DFT results

monoclinic hafnium dioxide, H in an interstitial position neighboring Sc on the Hf site (H_i–Sc_Hf), charge +1, spin 1/2, about C1 symmetry, nucleus: Hf with 7 O at 2.05 to 2.21 Å, 2.19 Å from the atom with the most spin by DD-PBE0 on HSE06 geometries -> net spin on the atom (in its Voronoi cell) -0.011 electrons
3C-silicon carbide (No. 216), vacant Si site neighboring N on the C site (Va_Si–N_C), 3C polytype, charge -1, spin 1, about C3v symmetry, nucleus: Si with 4 C at 1.88 to 1.89 Å, 4.66 Å from the atom with the most spin, mean of 6 alike by DD-PBE0 on HSE06 geometries -> net spin on the atom (in its Voronoi cell) 0.004 electrons